Computed values

1. cubic Ba$_4$CrSn$_3$O$_{12}$ [Im-3m, no. 229]: HSE06 calculated band gap with SOC 2.31 eV
2. monoclinic Na$_2$AcPuO$_6$ [P2$_1$/c, no. 14]: r²SCAN+U average Bader volume per Na atom 8.6 Å3, average Bader volume per Ac atom 22.6 Å3, average Bader volume per Pu atom 13.0 Å3, average Bader volume per O atom 16.0 Å3
3. Sc2Mn3Si [P63/mmc]: r2SCAN CIE L* 76, a* value 2, CIELAB yellow-blue coordinate b* 2, CIELAB chroma C* 3
4. Li5Mn2Fe3O10 [P-1]: r²SCAN+U shifted to the HSE06 gap static refractive index n(0) 2.13, electronic dielectric constant 4.52, refractive index at 589 nm 2.23, zero-frequency electronic birefringence Δn(0) 0.121, birefringence value (Δn) at λ = 589 nm 0.138, direct-transition absorption onset at α = 1 × 10⁴ cm⁻¹ 2.77 eV